The (11-20) surface of BaNa9 (space group P-6m2) (7.8 Å film) was studied in GGA-PBE, where its surface energy equals 0.21 J/m2.